Computed values

Fe2 La1 Si1, (112̄0)-oriented slab, about 8 Å thick (on the ordered crystal's own axes) by PBEsol → length of lattice vector a 5.529 Å, b-axis length 7.005 Å, mean nearest-neighbor separation 2.413 Å, z_max − z_min of the atomic positions 6.404 Å